First-principles data

We ran r2SCAN+rVV10 on NaGaGeS4 (space group P21/c) and found that its elastic shear modulus is 9 GPa and its Young's modulus of elasticity is 23 GPa.

When CrTlTe2 (space group P-3m1, no. 164) is calculated with r²SCAN, the elastic shear modulus is 21 GPa and the Young's modulus of elasticity is 53 GPa.

We ran r2SCAN+rVV10 on Sn4S5 (space group I4/m, no. 87) and found that its elastic shear modulus is 22 GPa and its Young's modulus of elasticity is 59 GPa.

When TcCo5In2 (space group I4/mmm) is calculated with r²SCAN, the elastic shear modulus is 75 GPa and the Young's modulus of elasticity is 194 GPa.

We ran r2SCAN+rVV10 on Ga8As7N (space group F-43m, no. 216) and found that its elastic shear modulus is 47 GPa and its Young's modulus of elasticity is 118 GPa.

We ran r2SCAN+rVV10 on AlZr3C2 MAX phase and found that its elastic shear modulus is 115 GPa and its Young's modulus of elasticity is 275 GPa.

We ran GGA-PBEsol on OsNb2B2 (space group P4/mnc, no. 128) and found that its elastic shear modulus is 167 GPa and its Young's modulus of elasticity is 423 GPa.

We ran r²SCAN on Y5S2 (space group C2/c) and found that its elastic shear modulus is 23 GPa and its Young's modulus of elasticity is 60 GPa.

When sulfur trioxide (space group P21/c, no. 14) is calculated with r2SCAN+rVV10, the elastic shear modulus is 11 GPa and the Young's modulus of elasticity is 28 GPa.

We ran r²SCAN on CuLaSrSe3 (space group Pnma, no. 62) and found that its elastic shear modulus is 30 GPa and its Young's modulus of elasticity is 76 GPa.

We ran LDA on Ti2TaC2 (space group C2/c) and found that its elastic shear modulus is 139 GPa and its Young's modulus of elasticity is 342 GPa.

We ran r²SCAN on BiOS (space group Cmce, no. 64) and found that its elastic shear modulus is 33 GPa and its Young's modulus of elasticity is 87 GPa.